Simulation summary

Calculations on a surface Ru atom (bonded to 9 Ru, and to N of the adsorbate; 0.1 Å above the adsorbate-free surface's top heavy atom) beside intact adsorbed SiMe3(NEt2) on pristine Ru(0001) (θ = 0.99 nm⁻²) with r²SCAN on r²SCAN+rVV10 geometries yield a Bader atomic charge q(Ru) in the electronic ground state of 0.05 e and a Q_Bader of Ru (final state, incl. core-hole charge) of -0.21 e.
With r²SCAN on r²SCAN+rVV10 geometries, we obtain for a Ru atom (in C5H5Ru; bonded to 5 C, and to 3 O of the surface) of the adsorbed product of the step O-H* + RuCp2 → O-Ru(C5H5)* + CpH on hydroxyl-covered (0001) face of alpha-Al₂O₃ bearing 15.3 bridged OH groups per square nanometre (θ = 0.73 nm⁻²) (remark: the product may have lower forms) a Bader atomic charge q(Ru) in the electronic ground state of 0.90 e, a Q_Bader of Ru (final state, incl. core-hole charge) of 0.73 e and a Bader electrons gained by the adsorbate upon core-hole creation (overestimates the charge transfer) of 0.38.
Calculations on one Ru atom on a suspended graphene membrane with a four-atom pore made by removing one C and the three atoms bonded to it (in its adsorbed configuration) with r²SCAN+rVV10 yield a net Bader charge of Ru of 0.85 e and a shortest Ru–C interatomic distance of 2.05 Å.
With r²SCAN, we obtain for an extra Ru atom in amorphous HfSiO4 (charge +4, mean over cells' lowest sites) (remark: a learned potential made the glass) a net Bader charge of Ru of 1.84 e and a N↑ − N↓ of 2.7 Bohr magnetons.